When Mg3BN3 in P4/mmm (-1% biaxial strain in the (001) plane) is calculated with DFT (r2SCAN), the strain normal to the (001) plane is 0.379 %. When GaBNP in P3m1, no. 156 (under 4 GPa) is calculated with PET-MAD-S 1.6 (machine-learned potential), the mean lattice thermal conductivity at 300 K is 139.5 W/(m K), the lattice thermal conductivity across the c axis at 300 K is 164.4 W/(m K), the lattice thermal conductivity along the c axis at 300 K is 89.59 W/(m K) and the mean lattice thermal conductivity at 300 K with a single isotope of each element is 150.4 W/(m K).